Si7Ge5P16 (P1); r2SCAN; density 2.961 g cm⁻³; mean NN distance 2.252 Å; a 7.126 Å; b 9.754 Å; lattice parameter c 9.780 Å; mean interatomic distance between silicon and its 4 nearest neighbouring atoms 2.253 Å
Sc₂PbTiO₆ (R3); PBEsol; ΔE_f -2.93 eV/atom
ScLiO₂ (R-3m); mBJ; calculated energy gap 5.60 eV
LaLuV₂O₈ (I-4m2), +0.5% biaxial strain in the (001) plane; DD-r2SCANH; calculated energy gap 5.55 eV